DFT results

Bi$_2$Sr$_3$(11$\bar{2}$0) surface (P$\bar{3}$m1), 14.1 Å film by SCAN+rVV10 -> ionization potential 3.40 eV
CuMgP(11$\bar{2}$0) surface (P6$_3$mc), 7.9 Å film by HSE06 -> ionization potential 4.58 eV
Zr$_2$Hf$_3$SSe$_9$ (Cm), sheet, 1 layer by r²SCAN+D3(BJ) -> ionization potential 5.96 eV
CuAlSe2 (P42/m), (101) surface, 16.7 Å film by HSE12 -> ionization potential 6.78 eV
In2PAs (Pca21), (100) surface, 3.6 Å film by GAM -> ionization potential 5.32 eV
AuSrAs(11$\bar{2}$0) surface (P$\bar{6}$m2), 8.9 Å film by WC -> ionization potential 3.44 eV
Mo$_2$WSSe$_5$ (Cm), sheet, 1 layer by rev-vdW-DF2 (remark: doubtful) -> ionization potential 5.65 eV
CdBaOS, (11-20) film, about 8 Å thick (on the ordered crystal's own axes) by HISS+SOC -> ionization potential 5.61 eV
TiZr$_2$S$_3$Se$_3$, Sn substitutional on Zr (next to 3 S and 3 Se) in a sheet, 1 in 6 by r²SCAN -> ionization potential 6.12 eV
In$_5$AsSb$_4$(010) surface (Imm2), 11.4 Å film by HISS -> ionization potential 5.13 eV
AuAg$_3$S$_2$(010) surface (Ibam), 6.3 Å film by PBEsol -> ionization potential 5.15 eV
BiScSb$_2$Se$_6$, neutral Se monovacancy (site 6 of 6) in a sheet, 20-atom cell by HSE06 (remark: doubtful) -> ionization potential 5.24 eV
CaAg2GeF8 (Cmmm), (010) surface, 7.6 Å film by MS-B86bl -> ionization potential 6.23 eV
Na2CN2 (C2/m), (100) surface, 14.2 Å film by r²SCAN -> ionization potential 4.25 eV
Bi$_3$ScSe$_6$(010) surface (P2$_1$/m), 4.0 Å film by HSE06 -> ionization potential 5.93 eV
MgBa$_2$F$_6$(10$\bar{1}$0) surface (P$\bar{3}$m1), 5.0 Å film by PBEsol -> ionization potential 5.51 eV
NaGeP(11$\bar{2}$0) surface (P6$_3$mc), 9.0 Å film by HISS -> ionization potential 4.17 eV
BSe (Fmm2), sheet, 3 layers by HSE06+D3 -> ionization potential 5.87 eV
MgSrH$_4$(010) surface (Cmc2$_1$), 13.3 Å film by r²SCAN+rVV10 -> ionization potential 5.14 eV
Ga$_4$InNAs$_4$(010) surface (Cm), 3.9 Å film by HSE06 -> ionization potential 5.80 eV
CoTeI (C2/m), sheet, 2 layers by r²SCAN+rVV10 -> ionization potential 5.08 eV
AsSeCl, neutral Cl monovacancy in a sheet, 36-atom cell by r²SCAN (remark: doubtful) -> ionization potential 4.77 eV
B$_4$P$_2$AsSb(010) surface (Cm), 6.7 Å film by HSE03 -> ionization potential 5.73 eV
InSb$_3$S$_6$ (Cmc2$_1$), sheet, 2 layers by LDA -> ionization potential 6.02 eV
Cs3NaTe4 (Immm), (010) surface, 6.5 Å film by r²SCAN -> ionization potential 3.04 eV
Al$_2$PAs(110) surface (I$\bar{4}$2d), 3.9 Å film by HLE16 -> ionization potential 7.11 eV
K$_4$RbF$_5$(010) surface (C2/m), 7.6 Å film by LDA -> ionization potential 5.81 eV
AlYN$_2$(100) surface (Pna2$_1$), 11.9 Å film by optB88-vdW -> ionization potential 3.18 eV
SnHgS(010) surface (P2$_1$/m), 6.0 Å film by rMS-RPBEl (remark: doubtful) -> ionization potential 4.78 eV
NbBi$_2$NaO$_6$(010) surface (P2$_1$/c), 9.1 Å film by GAM -> ionization potential 5.48 eV
Zn$_2$CdTe$_3$(010) surface (Imm2), 13.2 Å film by vdW-DF2 -> ionization potential 5.46 eV
CrMgF$_6$(11$\bar{2}$0) surface (P312), 7.2 Å film by r²SCAN -> ionization potential 8.63 eV